Computed values

4H-SiC (space group P63mc), Al on Si's site next to C on Si's site, 4H polytype, charge 0, spin 1/2, on the quasi-cubic site of Si and the quasi-cubic site of Si, about C1 symmetry, nucleus: Si with 4 C at 1.86 to 1.94 Å, 1.94 Å from the atom with the most spin by PBEsol on HSE06 geometries => spin density integrated over the atom's Voronoi cell 0.005 electrons
bare bixbyite Y2O3(111), etch step CH2F2(g) → CH2F (on 1 O and 1 Y) + F (on 3 Y) (CH2F2 breaking its C-F bond), 1.94 nm² cell by r²SCAN+rVV10 (remark: charges from the smooth valence density) => q$_{Bader}$(reacting Y) at the TS 2.22 e, q$_{Bader}$(reacting O) at the TS -1.34 e, q$_{Bader}$(reacting C) at the TS 0.69 e, q$_{Bader}$(reacting F) at the TS -0.78 e
silicon vacancy (V_Si) in the vicinity of the Si(111)-SiO$_2$ interface, 1.5 Å into the Si from interface 2, at a site bonded to 4 Si, Fermi level at the VBM of Si, against Si by HSE06 (remark: one site in one model; the defect moves or rebonds away from this site; not checked against measurements) => formation energy of the +2 charge state 3.93 eV, formation energy of the +1 charge state 3.57 eV
a-InGaZnO (In:Ga:Zn = 1:3:6), Zn atom (bonded to 4 O; to 5 O without the defect; 3.52 Å from the defect) at an O vacancy holding one H (charge +1; as H on metal; the missing O was bonded to 1 Ga and 3 Zn; nearest metals Zn at 1.6 Å, Ga at 2.3 Å, Zn at 2.5 Å, Ga at 3.0 Å and Zn at 3.2 Å) by r2SCAN (remark: not checked against measurements; a learned potential made the glass; without the cell's charged background, about 0.2 eV higher per unit of positive charge; with the core hole its sign may differ) => Zn 1s binding energy shift without final-state effects, relative to the Zn average in the defect-free film 0.19 eV, initial-state Zn 1s core-level binding energy shift relative to the same atom in the defect-free structure 0.08 eV
the product complex of the gas-phase protolysis Ru(Me-amd)2(CO)2 + HCOOH → Ru(Me-amd)(HCOO)(CO)2 + HMe-amd, singlet; HMe-amd: N,N'-dimethylacetamidine, Me-amd: N,N'-dimethylacetamidinate by r²SCAN-D4//ωB97X-D3(BJ) (remark: not checked against measurements) => relative enthalpy ΔH at 298 K (isolated reactants taken as zero) -110.3 kJ mol⁻¹
lone Pd ad-atom on Al(111) by transition-state theory on PBEsol with r²SCAN+rVV10's prefactor (remark: the same calculation in r2SCAN+rVV10 missed its lab check on barriers; only a scale, as the barrier is under 3 kT) => per-path rate constant for hopping in the lowest-barrier direction at 25 °C 6e+11 s⁻¹, per-path rate constant for hopping in the lowest-barrier direction at 100 °C 7.9e+11 s⁻¹, per-path rate constant for hopping in the lowest-barrier direction at 250 °C 1.1e+12 s⁻¹, per-path rate constant for hopping in the lowest-barrier direction at 400 °C 1.3e+12 s⁻¹
hydroxylated (001) surface of monoclinic HfO$_2$ with 7.6 bridging OH groups per nm², band of the symmetric Mo-O stretch of O bonded to two Hf and Mo (one mode per cell) at the reacting site after the step O-H* + O-MoO2Cl* → (O)2MoO2* + HCl (earlier: MoO2Cl2 binds at O-H and loses Cl as HCl), 1.1 nm² cell by PBEsol (remark: not checked against measurements; the product may have lower forms; rough, from few k-points) => IR intensity per cell summed over both in-plane directions 450 km/mol
the reaction WCl6(g) + 6 Zn(C2H5)2(g) → W(s) + 6 Zn(C2H5)Cl(g) + 6 C2H4(g) + 3 H2(g) by ωB97M(2) with measured sublimation enthalpies (remark: the same calculation in ωB97M-V missed its lab check) => enthalpy change of the reaction at 298 K -1.08 eV
monoclinic HfO2(001) between Ti3AlC(001) electrodes, Hf atom (bonded to 4 O at 1.96 to 2.34 Å, 1 Al at 3.05 Å and 1 La at 3.33 Å; bonded to the added La; 2.8 Å into the monoclinic HfO2(001) from the electrode's outer plane) at La on Ti's site (0.5 Å outside the electrode's outer plane) in a stack by PBEsol ΔSCF on r²SCAN geometries (remark: atoms' shifts narrowly missed their lab check; one small model of the interface; atoms move off their sites; the stack's own moments are left out; a final state screened by an electron from the metal, up to 1 eV under the poorly screened one; the oxide's binding energies are probably too high) => Hf 4f XPS binding energy difference (solid vs. Fermi level minus gas-phase HfF$_4$ vs. vacuum level) -8.98 eV
theta-aluminum oxide, Ga$_{\mathrm{Al}}$–F$_{\mathrm{O}}$ pair, in its lowest form at each charge by DD-r²SCAN (remark: the pair may not be bound; not checked against measurements) => relaxation volume at charge +1, Fermi level at the top of the valence band 3.5 Å^3, relaxation volume of the defect with charge +1, electron chemical potential at the CBM 10.7 Å^3, dΔE_f/dε for (001) in-plane biaxial strain (positive in tension), q = +1, ε$_F$ = 0 at the VBM -72 meV/%, strain sensitivity of the charged-state formation energy at the VBM, q = +1, uniaxial tensile stress along [100], signed per unit tensile strain -11 meV/%
NH$_2$- and NH-covered beta-phase Si$_3$N$_4$(0001) (6.0 and 6.0 per nm², respectively), Si atom (in a molecule with no bond to the surface; bonded to H and 3 N) of intact adsorbed SiH(NMe2)3, coverage 0.67 per nm² by r²SCAN+rVV10 => Si-H bond distance 1.50 Å, Si-N bond distance 1.72 Å, height z (z = 0 at the top heavy atom of the adsorbate-free surface) 3.5 Å
beta-gallium(III) oxide, V$_{\mathrm{Ga}}$–Ca$_{\mathrm{Ga}}$ pair, charge -1, spin 1/2, on the Ga site with 4 O at a mean 1.84 Å and the Ga site with 6 O at a mean 2.00 Å, about C1 symmetry by r²SCAN on HSE06 geometries => summed spin population Σρ(Ca) 0.00 electrons, summed spin population Σρ(Ga) 0.00 electrons, summed spin population Σρ(O) 1.00 electrons